Crystal & Symmetry & System & Method & Result \\
\hline
TlTmTe2 & R-3m & - & r2SCAN+rVV10 & vibrational Helmholtz energy A$_{vib}$ at 50 K 13 meV atom⁻¹; vibrational Helmholtz energy A$_{vib}$ at 100 K 3 meV atom⁻¹; vibrational Helmholtz energy A$_{vib}$ at 200 K -32 meV atom⁻¹; vibrational Helmholtz energy A$_{vib}$ at 298 K -80 meV atom⁻¹; vibrational Helmholtz energy A$_{vib}$ at 600 K -270 meV atom⁻¹; vibrational Helmholtz energy A$_{vib}$ at 1000 K -582 meV atom⁻¹ \\
Ba4SbPO & I4mm & - & r2SCAN+rVV10 and r2SCAN & average LO phonon energy 22 meV \\
Bi$_3$InO$_6$ (bismuth indium oxide) & R$\bar{3}$ & - & r2SCAN & highest polar LO phonon frequency 607 cm-1 \\
SrAl$_2$O$_4$ (strontium aluminum oxide) & C2 & electron carriers & HSE06 + spin-orbit coupling & thermoelectric power (TEP) at 900 K with doping of 1e+18 per cubic centimetre -529 μV/K; thermoelectric power (TEP) at 900 K with doping of 1e+19 per cubic centimetre -332 μV/K; thermoelectric power (TEP) at 900 K with doping of 1e+20 per cubic centimetre -152 μV/K \\